{"compound": "Ba4InIrO8", "space_group": "Cmmm, no. 65", "method": "HSE", "calculated least direct gap [eV]": 1.67}
{"compound": "Nb2NiSi2", "space_group": "C2/m, no. 12", "method": "r²SCAN", "states at the Fermi level per eV per atom of its element (Nb 4d)": 0.29, "states at the Fermi level per eV per atom of its element (Ni 3d)": 0.14, "states at the Fermi level per eV per atom of its element (Si 3p)": 0.039}
{"compound": "Y4Ir3Au", "space_group": "P4/mmm", "method": "r²SCAN", "interband ε2 (0.5 eV)": 70, "interband ε2 (0.75 eV)": 45, "interband ε2 (1 eV)": 29, "interband ε2 (1.25 eV)": 20, "interband ε2 (1.5 eV)": 14, "interband ε2 (2 eV)": 8.9}
{"compound": "Sr3EuRhO6", "space_group": "R-3c, no. 167", "method": "r²SCAN", "field gradient Vzz (O) [×10²¹ V/m²]": 8.55, "field gradient's asymmetry (O)": 0.13, "quadrupole coupling size (O) [MHz]": 5.29, "highest NQR line (O) [MHz]": 1.58}